compound; symmetry; functional; mean electron mass within the layers [mₑ]
α-gallium germanium telluride; -; r2SCAN+rVV10; 0.22
Ge2HI; No. 156; r2SCAN+rVV10; 0.04